DFT results

Within r2SCAN, ReRb2CsO4 [I-4] is found to have a low-frequency dielectric constant of 8.1.
CrMn2Mo6W3 [Imm2] was studied in PBEsol, where its ΔEf equals 0.08 eV atom⁻¹.
Within PBEsol, AuBaO2 [C2/m] is found to have a ΔEf of -1.52 eV atom⁻¹.
InScN2 [R-3m] was studied in WC, where its computed band gap equals 0.98 eV.
Ag2Ba2S3O [Fmmm] was studied in r2SCAN (remark: doubtful: the cell and its end members may not have kept one structure), where its mixing energy relative to BaAgO2 and BaAgS2 in the P4/mmm structure equals 91.61 meV/atom.
Mo2BaO4 [I41/amd] (lattice parameters set to CaMo2O4 values) was studied in LDA+U, where its highest spin magnetic moment among all atomic sites equals 2.318 μ_B.
TaTi3C4 [Cmmm] was studied in SCAN+rVV10, where its density of states within about 0.2 eV of the Fermi energy equals 0.212 states/eV per atom.
GaAl3Ca2Te8 [Pm] was studied in r2SCAN, where its volume per atom equals 32.1 Å^3/atom.
Al2GaAs2Sb [I-4m2] (uniaxial [100] strain of +1.5%) was studied in PBEsol (remark: without LO-TO splitting), where its ω_max(Γ) equals 360 cm-1.
Zn2CaK2Te4 [C2/m] was studied in PBEsol, where its ΔEf equals -0.91 eV atom⁻¹.
Within r2SCAN, Sc3PdGa2 [P4/mmm] is found to have a volume per atom of 18.4 Å^3/atom.
NaGaSeTe [I212121] was studied in r2SCAN, where its computed band gap equals 2.19 eV.
gamma''-Ni3Nb [I4/mmm] was studied in PBEsol, where its density of states within about 0.2 eV of the Fermi energy equals 0.417 states/eV per atom and its average Fermi velocity equals 4.032 10⁵ m/s.
Ni2PdCoN [P4/mmm] was studied in LDA, where its computed band gap equals 0.00 eV.
GaAl3BP5 [R3m] (+1% biaxial strain in the (0001) plane) was studied in PBEsol, where its lowest zone-center optical phonon frequency (negative if imaginary) equals 65.58 cm-1.
GaAuTi [F-43m] was studied in r2SCAN, where its computed Eg^dir equals 1.137 eV.
TiLi2N2 [P-3m1] (lattice parameters set to Li2HfN2 values) was studied in r2SCAN, where its computed band gap equals 1.34 eV.
Within rVV10, SbSe2S3F [P1] is found to have a lowest zone-center optical phonon frequency (negative if imaginary) of 32.89 cm-1.
Within BEEF-vdW, Ga3AsBi2 [I-4m2] (lattice parameters set to Ga3AsSb2 values) is found to have a density of states within about 0.2 eV of the Fermi energy of 0.079 states/eV per atom.
Within r2SCAN, Bi2CaO6 [P-31m] (+0.5% biaxial strain parallel to (0001)) is found to have a lowest zone-center optical phonon frequency (negative if imaginary) of 74.63 cm-1.
Within PBE0+SOC, BiScCd2O6 [R3] (remark: without LO-TO splitting) is found to have an ω_max(Γ) of 676 cm-1.
Cu2AgAu3 [P4/mmm] (lattice parameters set to Pd3AgCu2 values) was studied in PBEsol, where its phonon-limited basal-plane resistivity at 300 K equals 1.949 μΩ-cm, its c-axis resistivity due to electron-phonon scattering at 300 K equals 2.494 μΩ-cm, its dimensionless electron–phonon coupling λel-ph equals 0.149 and its electron MFP at 300 K equals 40.47 nm.
SnGe4Se4Te [R3m] (+0.75% biaxial strain parallel to (0001)) was studied in PBEsol, where its volume per atom equals 23.8 Å^3/atom.
Within PBEsol, AgHgPTe4 [Pc] is found to have a volume per atom of 29.2 Å^3/atom.
Within PBEsol, wurtz-stannite AgCd2GaSe4 [Pmn21] is found to have a lowest zone-center optical phonon frequency (negative if imaginary) of 30.11 cm-1.
Sc6Sn2C [Fm-3m] was studied in PBEsol, where its Poisson's ratio (Voigt–Reuss–Hill average) equals 0.244, its polycrystalline P-wave velocity equals 5.575 km/s, its transverse sound velocity vt of the polycrystalline aggregate equals 3.243 km/s and its Debye temperature ΘD from the average sound velocity equals 394.9 K.
CdZn2Te3 [C2221] was studied in PET-OMat-S (machine-learned potential) (remark: without LO-TO splitting), where its ω_max(Γ) equals 174 cm-1.
Cd4Mg2S3Se3 [P3m1] (under biaxial strain of +2% in the (0001) plane, other dimensions fixed) was studied in HSE06, where its computed band gap equals 2.00 eV.
Within r2SCAN+D3(BJ), InAlO2Cl2 [Pmm2] is found to have an electron effective mass m* of 0.43 m₀.
Within PET-OMat-S (machine-learned potential), Cu3Fe3Sb2As [P-6] (remark: not the ground state) is found to have a lowest zone-center optical phonon frequency (negative if imaginary) of -54.99 cm-1.
MgVI4 [R-3m] was studied in rVV10, where its elastic stiffness c44 equals 6.49 GPa, its highest spin magnetic moment among all atomic sites equals 2.783 μ_B and its Poisson's ratio (Voigt–Reuss–Hill average) equals 0.277.
Within evGW0@PBEsol, In2Sc3YN6 [P3m1] is found to have a computed band gap of 1.57 eV.